First-principles data

* Mg₆Pt [Cmcm, no. 63]: r2SCAN electrons per atom (filled shells, Pt 5d) 9.5, band centre from the Fermi level (filled shells, Pt 5d) -3.46 eV
* KBaAu₂H₆ [C2/c, no. 15]: r2SCAN electrons per atom (filled shells, K 3p) 6.0, band centre from the Fermi level (filled shells, K 3p) -15.88 eV, electrons per atom (filled shells, Ba 5p) 6.0, band centre from the Fermi level (filled shells, Ba 5p) -14.70 eV, electrons per atom (filled shells, Au 5d) 9.7, band centre from the Fermi level (filled shells, Au 5d) -5.32 eV
* pyrochlore Cu₂Hg₂SF₆: r2SCAN electrons per atom (filled shells, Cu 3d) 9.1, band centre from the Fermi level (filled shells, Cu 3d) -2.43 eV, electrons per atom (filled shells, Hg 5d) 9.9, band centre from the Fermi level (filled shells, Hg 5d) -7.54 eV, electrons per atom (filled shells, S 3p) 4.8, band centre from the Fermi level (filled shells, S 3p) -5.79 eV
* Zr5PdBi3 [P63/mcm]: r2SCAN electrons per atom (filled shells, Zr 4d) 3.2, band centre from the Fermi level (filled shells, Zr 4d) -1.94 eV, electrons per atom (filled shells, Pd 4d) 9.1, band centre from the Fermi level (filled shells, Pd 4d) -3.59 eV, electrons per atom (filled shells, Bi 6s) 1.6, band centre from the Fermi level (filled shells, Bi 6s) -11.79 eV
* U2VS6 [P21/c]: r2SCAN electrons per atom (filled shells, U 6d) 2.4, electrons per atom (filled shells, U 5f) 2.9, band centre from the Fermi level (filled shells, U 5f) -0.95 eV, electrons per atom (filled shells, V 3d) 3.7, band centre from the Fermi level (filled shells, V 3d) -2.35 eV, electrons per atom (filled shells, S 3p) 4.4
* AgAs3S5 [C2/m]: r2SCAN electrons per atom (filled shells, Ag 4d) 9.8, band centre from the valence band top (filled shells, Ag 4d) -3.55 eV, electrons per atom (filled shells, As 4s) 1.9, band centre from the valence band top (filled shells, As 4s) -10.40 eV, electrons per atom (filled shells, As 4p) 2.6, electrons per atom (filled shells, S 3p) 4.5
* Zr₅P₂S₄ [R-3m, no. 166]: r²SCAN+rVV10 electrons per atom (filled shells, Zr 4d) 3.1, band centre from the Fermi level (filled shells, Zr 4d) -3.44 eV, electrons per atom (filled shells, P 3p) 3.7, band centre from the Fermi level (filled shells, P 3p) -4.24 eV, electrons per atom (filled shells, S 3p) 4.5, band centre from the Fermi level (filled shells, S 3p) -4.32 eV
* Pd₆AuIn₅ [Immm, no. 71]: r2SCAN electrons per atom (filled shells, Pd 4d) 9.4, band centre from the Fermi level (filled shells, Pd 4d) -3.19 eV, electrons per atom (filled shells, Au 5d) 9.7, band centre from the Fermi level (filled shells, Au 5d) -4.38 eV, electrons per atom (filled shells, In 5s) 1.0, band centre from the Fermi level (filled shells, In 5s) -6.67 eV
* LaIn₃ [P6₃/mmc, no. 194]: r2SCAN electrons per atom (filled shells, In 5p) 1.8, band centre from the Fermi level (filled shells, In 5p) -2.59 eV
* KGeON [Pca2₁, no. 29]: r2SCAN electrons per atom (filled shells, O 2p) 5.1, band centre from the valence band top (filled shells, O 2p) -1.53 eV, electrons per atom (filled shells, N 2p) 4.4, band centre from the valence band top (filled shells, N 2p) -2.85 eV
* Mg₂Pd₉Bi [P4/mmm, no. 123]: r2SCAN electrons per atom (filled shells, Pd 4d) 9.4, band centre from the Fermi level (filled shells, Pd 4d) -2.54 eV, electrons per atom (filled shells, Bi 6s) 1.8, band centre from the Fermi level (filled shells, Bi 6s) -11.00 eV, electrons per atom (filled shells, Bi 6p) 2.9, band centre from the Fermi level (filled shells, Bi 6p) -4.54 eV
* WRuPt₄ [C2/m, no. 12]: r2SCAN electrons per atom (filled shells, W 5d) 4.8, band centre from the Fermi level (filled shells, W 5d) -3.69 eV, electrons per atom (filled shells, Ru 4d) 7.2, band centre from the Fermi level (filled shells, Ru 4d) -3.00 eV, electrons per atom (filled shells, Pt 5d) 8.9, band centre from the Fermi level (filled shells, Pt 5d) -4.18 eV